Simulation summary

Crystal	Space group	Case	Theory	Remark	Result
FeCo7	P-6m2	-	DFT-PBEsol	-	mass density 9.289 g/cm³; average nearest-neighbor distance ⟨d_NN⟩ 2.451 angstrom; lattice parameter a 4.915 angstrom; length of lattice vector c 4.003 angstrom; average Fe-site bond length (12 nearest neighbors) 2.457 angstrom
Fe5GeNi6	Immm	-	PET-OMat-S (machine-learned potential)	-	V/N 11.4 Å³ per atom
CrAu5	Cmmm	-	AM05	-	computed band gap E_g 0.00 eV
xenon tetrafluoride	I4/m	8 GPa	r²SCAN+D3(BJ)	without LO-TO splitting	highest optical phonon frequency at Γ 550 cm-1
SbTi2	P6_3/mmc	-	MS1	-	density of states within about 0.2 eV of the Fermi energy 1.181 states/eV per atom
GaLi2Rh	F-43m	biaxially strained by +2.4% in the (001) plane	rev-vdW-DF2	-	density of states within about 0.2 eV of the Fermi energy 0.341 states/eV per atom; avg. Fermi velocity v_F 7.405 10⁵ m/s; average in-plane normal stress (+ tensile, − compressive) 2.168 GPa
CsK2Ag3C6	C2/m	-	hybrid DFT (HSE06)	-	computed band gap E_g 3.63 eV
Cl3H4NPb	R3	-	HSE06+BSE	-	index of refraction at 589 nm (excitons included) 2.231
CaCrS2	P4/nmm	-	DFT (r2SCAN)	-	formation enthalpy -1.42 eV/atom
GeMgNa2S4	I-42m	-	DFT-PBEsol	-	mass density 2.804 g/cm³; average nearest-neighbor distance ⟨d_NN⟩ 2.452 angstrom; lattice parameter a 7.148 angstrom; length of lattice vector c 6.285 angstrom; average Na-site bond length (10 nearest neighbors) 3.092 angstrom
BiHgNaSr	F-43m	biaxially strained by -1.5% in the (001) plane	GLLB-SC	doubtful	direction-averaged hole mass m_h (harmonic mean) 0.267 m0
K3MgO12P3Zn2	C2	-	PBEsol0	-	computed smallest direct gap 6.883 eV